Computed values

Mg2Ge2As3P in C2 by r2SCAN + SOC -> intrinsic carrier concentration at 900 K 1.1e+16 per cm³
In2Ga3As3S3 in Pmm2 by HSE06 + SOC -> intrinsic carrier concentration at 900 K 5.1e+14 per cm³
Cu2CdSnTe2Se2 in Fmm2 by r2SCAN + SOC (remark: The undoped crystal's own electrons and holes change the coefficient by 10 μV/K or more up to 10¹⁹ per cm³ at 300 K, up to 10²⁰ at 600 K and up to 10²⁰ at 900 K, and the second set's often at heavier doping and lower temperature too. Those values, of which some even have their sign reversed, hang on the overlap, and on giving electrons and holes the same relaxation time. r2SCAN can close a real gap. HSE06 gives these bands a gap of 0.39 eV) -> intrinsic carrier concentration at 300 K 7.9e+18 per cm³, intrinsic carrier concentration at 600 K 2.1e+19 per cm³, intrinsic carrier concentration at 900 K 4.4e+19 per cm³
ZnGaAsS in R3m by r2SCAN + SOC -> intrinsic carrier concentration at 900 K 2.9e+15 per cm³
CuAuIn2Se4 in I-42m by r2SCAN + SOC (remark: The undoped crystal's own electrons and holes change the coefficient by 10 μV/K or more up to 10¹⁹ per cm³ at 300 K, up to 10²⁰ at 600 K and up to 10²⁰ at 900 K, and the second set's often at heavier doping and lower temperature too. Those values, of which some even have their sign reversed, hang on the gap, and on giving electrons and holes the same relaxation time. r2SCAN usually makes a gap too narrow. HSE06 gives these bands a gap of 0.22 eV) -> intrinsic carrier concentration at 300 K 3.6e+18 per cm³, intrinsic carrier concentration at 600 K 1.2e+19 per cm³, intrinsic carrier concentration at 900 K 2.6e+19 per cm³
LaBiOS2 in P4/nmm by r2SCAN + SOC (remark: The undoped crystal's own electrons and holes change the coefficient by 10 μV/K or more up to 10¹⁸ per cm³ at 600 K and up to 10¹⁹ at 900 K, and the second set's often at heavier doping and lower temperature too. Those values, of which some even have their sign reversed, hang on the gap, and on giving electrons and holes the same relaxation time. r2SCAN usually makes a gap too narrow. HSE06 gives these bands a gap of 0.68 eV) -> intrinsic carrier concentration at 300 K 2.6e+15 per cm³, intrinsic carrier concentration at 600 K 7e+17 per cm³, intrinsic carrier concentration at 900 K 5.9e+18 per cm³
Cu3AsO4 in P-43m by r2SCAN + SOC (remark: The undoped crystal's own electrons and holes change the coefficient by 10 μV/K or more up to 10²¹ per cm³ at 300 K, up to 10²¹ at 600 K and up to 10²¹ at 900 K, and the second set's often at heavier doping and lower temperature too. Those values, of which some even have their sign reversed, hang on the overlap, and on giving electrons and holes the same relaxation time. r2SCAN can close a real gap. HSE06 gives these bands a gap of 0.36 eV) -> intrinsic carrier concentration at 300 K 1e+21 per cm³, intrinsic carrier concentration at 600 K 1.2e+21 per cm³, intrinsic carrier concentration at 900 K 1.3e+21 per cm³
CaZrN2 in R-3m by r2SCAN + SOC (remark: The undoped crystal's own electrons and holes change the coefficient by 10 μV/K or more up to 10¹⁸ per cm³ at 900 K, and the second set's often at heavier doping and lower temperature too. Those values hang on the gap, and on giving electrons and holes the same relaxation time. r2SCAN usually makes a gap too narrow. HSE06 gives these bands a gap of 1.38 eV) -> intrinsic carrier concentration at 600 K 2.1e+16 per cm³, intrinsic carrier concentration at 900 K 5.9e+17 per cm³
chalcopyrite ZnGeAs2 by r2SCAN + SOC (remark: The undoped crystal's own electrons and holes change the coefficient by 10 μV/K or more up to 10¹⁹ per cm³ at 900 K, and the second set's often at heavier doping and lower temperature too. Those values hang on the gap, and on giving electrons and holes the same relaxation time. r2SCAN usually makes a gap too narrow. HSE06 gives these bands a gap of 0.96 eV) -> intrinsic carrier concentration at 300 K 3.6e+13 per cm³, intrinsic carrier concentration at 600 K 2.8e+16 per cm³, intrinsic carrier concentration at 900 K 4.9e+17 per cm³
ZrTi2Ni4Sb4 in I-42m by r2SCAN + SOC (remark: The undoped crystal's own electrons and holes change the coefficient by 10 μV/K or more up to 10¹⁸ per cm³ at 600 K and up to 10¹⁹ at 900 K, and the second set's often at heavier doping and lower temperature too. Those values, of which some even have their sign reversed, hang on the gap, and on giving electrons and holes the same relaxation time. HSE06 gives these bands a gap of 0.92 eV) -> intrinsic carrier concentration at 600 K 2e+17 per cm³, intrinsic carrier concentration at 900 K 5.4e+18 per cm³
Rb2SiAs2 in Ibam by HSE06 + SOC -> intrinsic carrier concentration at 900 K 4e+15 per cm³
Ca2Pt3O8 in R-3m by r2SCAN + SOC (remark: The undoped crystal's own electrons and holes change the coefficient by 10 μV/K or more up to 10¹⁸ per cm³ at 900 K, and the second set's often at heavier doping and lower temperature too. Those values hang on the gap, and on giving electrons and holes the same relaxation time. r2SCAN usually makes a gap too narrow. HSE06 gives these bands a gap of 2.98 eV) -> intrinsic carrier concentration at 900 K 9e+16 per cm³
Ag6CrSiO8 in I41/amd by HSE06 + SOC -> intrinsic carrier concentration at 600 K 9e+16 per cm³, intrinsic carrier concentration at 900 K 1.5e+18 per cm³
CsK2Sb in Fm-3m by r2SCAN + SOC -> intrinsic carrier concentration at 900 K 1.1e+16 per cm³
ordered Hg0.5Cd0.5Te in Pmn21 by HSE06 + SOC -> intrinsic carrier concentration at 300 K 2.2e+14 per cm³, intrinsic carrier concentration at 600 K 6.5e+16 per cm³, intrinsic carrier concentration at 900 K 5.9e+17 per cm³
Ge2Sb2Se5 in P-3m1 by HSE06 + SOC -> intrinsic carrier concentration at 300 K 1.3e+15 per cm³, intrinsic carrier concentration at 600 K 2.2e+17 per cm³, intrinsic carrier concentration at 900 K 2.3e+18 per cm³